formula; space group; system; method; result
orthorhombic TaVTi2O8; Immm; -; PBE; average bond length from V to its 6 closest atoms 2.004 Å
Cu3Au-type PdAu3; -; (111) face, 9.3-Å-thick slab; PBEsol; specific surface energy 1.19 J m⁻²